formula & symmetry & method & remark & result & lab value \\
\hline
NaTcO2 & R-3m & r²SCAN & the magnetic order is undecided & largest atomic moment 1.32 μB; magnetisation 0.53 T; size of the spin polarisation at Fermi level 100 %; lead of parallel spins over the best other order 1 meV per magnetic atom & - \\
spinel Ni2GeO4 & - & r²SCAN+U & - & largest atomic moment 1.70 μB; magnetisation 0.00 T; lead of parallel spins over the best other order -3 meV per magnetic atom & ordered moment 2.2 μB (spinel, for Ni, neutron diffraction) \\